Within r²SCAN, NaRaCuF6 in P312 is found to have a formation enthalpy of -2.8 eV/atom.